First-principles data

polar o-HfO2 with 6.25% of the cations replaced by Y and 1.56% of the O sites left vacant as compensation, on a (001) polar-phase template at -3% epitaxial strain, in its own energetically favored orientation, one Hf30Y2O63 quasirandom configuration; DFT-r2SCAN (remark: not checked against measurements); minimum pseudocubic lattice parameter 4.894 Å; intermediate pseudocubic lattice constant 5.103 Å; longest cell edge in the pseudocubic setting 5.320 Å
non-polar orthorhombic (Pbcn) HfO2 with S on 1.56% of the anion sites, σ = 0, Hf32O63S supercell; DFT (LDA) (remark: not checked against measurements); minimum pseudocubic lattice parameter 4.903 Å; intermediate pseudocubic lattice constant 5.157 Å; longest cell edge in the pseudocubic setting 5.650 Å